ZrNi2Ga/Ge(111)
functional: r2SCAN with HSE06 band edges
remark: this method failed its lab check
electron barrier height: 0.18 eV
hole barrier height: 0.47 eV

F-43m ZnS(100) on Fm-3m MnSe(100)
functional: r2SCAN+rVV10
interface separation energy: 0.95 J m-2
minimum distance across the interface d_min: 2.64 Å
interfacial dipole energy: 0.27 eV